{"compound": "reaction of adsorbed HCOOH with adsorbed Cl to give adsorbed HCOO and adsorbed HCl on Mo(110) pre-covered with 8.0 Cl atoms per nm²", "system": "supercell area of 1.12 nm²", "method": "RPBE//rev-vdW-DF2", "remark": "the layer rearranges into a higher form than its reference, and a lower one may exist; the barrier may be far too high, as the path may not begin at the reactant's lowest pose", "ΔE‡ from the separately adsorbed reactants [eV]": 0.66}
{"compound": "reaction Rh(CH2CHCHCH2)(Cp)* + O* → Rh(cyclo[CCHCHCHCH])(CH2CHCHCH2)* + OH* on Rh(111)", "method": "rev-vdW-DF2", "remark": "this method missed its lab check", "ΔE‡ from the separately adsorbed reactants [eV]": 1.28}
{"compound": "Ru(CH2CHCH2)2* + H* -> Ru(CH2CHCH2)* + CH3CHCH2* on Ru (0001)", "method": "r²SCAN+rVV10//rev-vdW-DF2", "remark": "the same calculation in rev-vdW-DF2 missed its lab check; the barrier may be far too high, as the path may not begin at the reactant's lowest pose", "ΔE‡ from the separately adsorbed reactants [eV]": 1.81}
{"compound": "the reaction cyclo[C(CH2)CHCHCHCH]* + O* → cyclo[C(CH)CHCHCHCH]* + OH* on Ir(111)", "method": "optB88-vdW//rev-vdW-DF2", "remark": "the same calculation in rev-vdW-DF2 missed its lab check", "ΔE‡ from the separately adsorbed reactants [eV]": 1.60}